WC run on InGa3S4 [Pm, monoclinic] (remark: doubtful: it includes the strain energy of another functional's geometry) finished: alloy formation enthalpy from the Pnnm parent compounds InS and GaS = 9.371 meV per atom